{"compound": "gas-phase reaction Cu(dmap)2 → CuH(dmap) + CH3N(CH3)CH2C(CH3)O", "system": "dmap: 1-dimethylamino-2-propoxide", "method": "r2SCAN+rVV10//PBE0-D3(BJ)", "remark": "the same calculation in ωB97M-V missed its lab check on main-group barriers; the saddle lies below the separated products", "activation enthalpy at 298 K (one step) [kJ/mol]": 133.4}
{"compound": "the gas-phase reaction MoCl4(PMe3)2 + NH3 → MoCl3(NH2)(PMe3)2 + HCl", "method": "r2SCAN-D4//PBE0-D3(BJ)", "remark": "not checked against measurements; the saddle lies below the separated products; a lower saddle may have been missed; the barrier from the reactants' complex may be much higher", "activation enthalpy at 298 K (one step, from separated reactants) [kJ/mol]": 47.2}
{"compound": "gas-phase reaction Hf(CH3O)3Cp + Si(OH)2(OSiH3)2 → Hf(OSi(OH)(OSiH3)2)(CH3O)2Cp + CH3OH", "system": "second reactant: a molecular model of a geminal silanol; surface modeled: silica", "method": "ωB97M-V//ωB97X-D3(BJ)", "remark": "not checked against measurements; the saddle lies below the separated products", "activation enthalpy at 298 K (from separated reactants, singlet path) [kJ/mol]": -55.1}
{"compound": "gas-phase reaction WF6 + SiH(OSiH3)3 → WHF5 + SiF(OSiH3)3", "system": "second reactant: a molecular model of a hydride; surface modeled: silica", "method": "r2SCAN-D4//ωB97X-D3(BJ)", "remark": "not checked against measurements", "activation enthalpy at 298 K (from separated reactants, singlet path) [kJ/mol]": 83.8}
{"compound": "gas-phase reaction Si(CH3)2(N(CH3)2)2 + HOSiH2OSiH2OH → Si(CH3)2(N(CH3)2)(OSiH2OSiH2OH) + HN(CH3)2", "system": "path: proton relay through the neighboring OH; second reactant: a molecular model of a pair of neighbouring silanols; surface modeled: silica", "method": "ωB97M-V//ωB97X-D3(BJ)", "remark": "not checked against measurements; the direct proton transfer may be lower; a far lower saddle may exist", "activation enthalpy at 298 K (from separated reactants, singlet path) [kJ/mol]": 62.0}
{"compound": "gas-phase reaction Ta(NtBu)(OiPr)3 → Ta(NtBu)(OH)(OiPr)2 + propene", "method": "ωB97M-V//PBE0-D3(BJ)", "remark": "not checked against measurements", "activation enthalpy at 298 K (one step) [kJ/mol]": 256.0, "Gibbs energy of activation at 298 K and 1 bar (one step) [kJ/mol]": 251, "Gibbs energy of activation at 500 K and 1 bar (one step) [kJ/mol]": 247, "Gibbs energy of activation at 700 K and 1 bar (one step) [kJ/mol]": 244}
{"compound": "the gas-phase reaction Si(NCO)4 + H2O → Si(NCO)3(OH) + HNCO", "method": "r2SCAN-D4//PBE0-D3(BJ)", "remark": "not checked against measurements; the barrier from the reactants' complex may be much higher", "activation enthalpy at 298 K (one step, from separated reactants) [kJ/mol]": 94.2}
{"compound": "gas-phase reaction Co(Me-amd)2 → CoH(Me-amd) + CH3NC(CH3)NCH2", "system": "Me-amd: N,N'-dimethylacetamidinate", "method": "r2SCAN+rVV10//ωB97M-V", "remark": "the same calculation in ωB97M-V missed its lab check on main-group barriers; the saddle lies below the separated products; a ground state's spin is unsure; a bond opens before this saddle, over an unknown barrier", "activation enthalpy at 298 K (one step) [kJ/mol]": 145.6}
{"compound": "vapor-phase conversion of WO2Cl2 and Si2H6 into WH(O)2Cl and SiH3SiH2Cl by exchange of ligands", "method": "ωB97M-V//ωB97X-D3(BJ)", "remark": "not checked against measurements", "activation enthalpy at 298 K (from separated reactants, singlet path) [kJ/mol]": 99.6}
{"compound": "RuOF4 + CH3OH → Ru(CH3O)(OH)F4 (addition, gas phase)", "method": "r2SCAN-D4//ωB97X-D3(BJ)", "remark": "not checked against measurements; spin-contaminated", "activation enthalpy at 298 K (from separated reactants, singlet path) [kJ/mol]": 66.8}
{"compound": "the gas-phase reaction Mg(iPr)2 → MgH(iPr) + propene", "method": "CCSD(T)//PBE0-D3(BJ)", "remark": "not checked against measurements", "activation enthalpy at 298 K (one step) [kJ/mol]": 134.5}
{"compound": "gas-phase reaction Si3H8 → Si2H6 + SiH2", "method": "ωB97M(2)//ωB97M-V", "remark": "the same calculation in ωB97M-V missed its lab check on main-group barriers; the saddle lies below the separated products", "activation enthalpy at 298 K (one step) [kJ/mol]": 176.1}